DFT results

## Rh2NiInB in P2/m, Se substituting for B, 1 in 6
PBEsol results
mean density of states in a window of roughly ±0.4 eV centred on E_F: 0.501 states/eV per atom

## RuRhNi2 in I-4m2, (100) surface, 5.4 Å film
PET-OMat-S (machine-learned potential) results
γ_surf: 2.54 J/m²

## Cu4Ni4Sr3 in I-42m, cadmium-on-copper substitution (CdCu), 1/12 substitution
r2SCAN results
mean density of states in a window of roughly ±0.4 eV centred on E_F: 0.435 states/eV per atom

## Al6PtNiCo4 in C2/m
PBEsol results
bulk modulus K: 187 GPa

## AgNiLaSi2 in P4/nmm, (100) facet, slab thickness = 4.2 Å
PBEsol+DMFT results
calculated electronic band gap: 0.00 eV

## In2Y6N in Fm-3m
r2SCAN+D3(BJ)-ATM results
V/N: 25.2 Å^3/atom

## TiHf2SiO8 in Cmm2, neutral vacant oxygen site (VO) (site 2 of 4), 24-atom supercell, elemental reference states
MACE-MPA-0 (machine-learned potential) results
remark: doubtful
defect formation energy: 4.95 eV

## SnCuCoSc in F-43m, neutral antisite tin on the scandium sublattice (SnSc), supercell of 32 atoms
r2SCAN+rVV10 results
remark: doubtful: the cells may differ in a second way, such as a distortion that only some of them made, so their differences needn't come from the stated change
mean density of states in a window of roughly ±0.4 eV centred on E_F: 0.616 states/eV per atom